First-principles data

When NaCuMnTe2 (Fdd2) is calculated with r2SCAN, the volume is 27 Å³ per atom.
We ran rev-vdW-DF2 on NH4Cl3 (R3m) and found that its volume is 14 Å³ per atom.
We ran r2SCAN on Nb9Cu (R-3m) and found that its mass per unit volume is 8.55 g/cm3, its decomposition energy (negative if stable) is 77 meV per atom, its cohesive energy is 6.10 eV/atom and its Fermi-level density of states is 1.35 per eV per atom.
We ran r2SCAN on Ti2CuN (P6_3/mmc) and found that its magnetization M is 0.0 μ_B/atom.
When SnMoN2S (P3m1) is calculated with r2SCAN, the mass per unit volume is 5.87 g/cm3, the decomposition energy (negative if stable) is 256 meV per atom and the cohesive energy is 4.49 eV/atom.
We ran r2SCAN on Sb3O4Cl (P2/c) and found that its enthalpy of formation is -1.4 eV/atom.
When CaMnNi2P2 (P-3m1) is calculated with PBEsol, the volume is 14 Å³ per atom.
We ran HSE06 on LiPrPtSn (F-43m) (remark: 4f levels left out) and found that its calculated E_gap is 0.9 eV.
When LuCuTe2 (P2/m) is calculated with r²SCAN+rVV10, the enthalpy of formation is -1.0 eV/atom.
We ran r2SCAN on Co6Ga5Ge2 (R-3m) and found that its G is 79 GPa and its elastic modulus is 206 GPa.
When Fe3Pt (P6_3/mmc) is calculated with r2SCAN, the maximum magnetic moment on an individual atom is 3.11 μ_B, the saturation magnetisation μ_0M_s is 2.08 T, the unsigned degree of spin polarisation at EF is 60 % and the energy change from FM to the most stable non-FM ordering is 92.5 meV per magnetic atom. As measured, Fe3Pt (Cu3Au type, Pm-3m) has an ordered moment of 2.7 μB (for Fe, 4.2 K, atomically ordered) and a saturation moment per atom of 2.24 μB (0 K, ordered state).
When CsIO4 (P4/nbm) is calculated with r2SCAN, the mass per unit volume is 3.99 g/cm3, the decomposition energy (negative if stable) is 130 meV per atom and the cohesive energy is 2.94 eV/atom. When CsIO4 (H0_4, Pnma) is measured, the density is 4.259 g/cm³.
When NaLi2Sb (Fm-3m) is calculated with r2SCAN, the clamped-ion permittivity ε∞ computed with the r2SCAN functional is 7.73.
We ran PBE linear response, mean field on tetragonal Pt2MnGa (transition: Curie) and found that its mean-field Curie temperature from linear-response theory is 506 K.
We ran r2SCAN on anti-NiAs-type MoH and found that its enthalpy of formation is 0.0 eV/atom.
When MnMo2Cl12 (R-3) is calculated with r²SCAN+U+rVV10, the calculated E_gap is 0.8 eV.
When Cs3Rb2Ca2Cl9 (I4/mmm) is calculated with r²SCAN+rVV10, the volume is 35 Å³ per atom.
We ran r2SCAN on CsKLi2Br4 (I-4) and found that its calculated minimum vertical gap between the valence and conduction bands is 4.79 eV.
When Cs3BiCl6 (P2_1/c) is calculated with r²SCAN+rVV10, the mass per unit volume is 3.60 g/cm3, the decomposition energy (negative if stable) is 34 meV per atom and the cohesive energy is 3.22 eV/atom. In experiments on Cs3BiCl6 (C2/c), the density is 3.64 g/cm³ (298 K).
We ran HSE06 on ThGe2O6 (P63/mcm) and found that its calculated minimum vertical gap between the valence and conduction bands is 6.41 eV.
When half-Heusler HfPtGe is calculated with HSE06, the calculated E_gap is 1.5 eV.
When RbFe2SbO5 (P2/c) is calculated with r²SCAN+U, the maximum magnetic moment on an individual atom is 3.64 μ_B, the saturation magnetisation μ_0M_s is 0.00 T and the energy change from FM to the most stable non-FM ordering is -302 meV per magnetic atom.
When Ti3FeB5 (Cmcm) is calculated with r2SCAN (remark: the magnetic order is undecided), the magnetization M is 0.0 μ_B/atom.
When HfTiN2Cl2 (P2/m) is calculated with r2SCAN, the clamped-ion permittivity ε∞ computed with the r2SCAN functional is 5.76.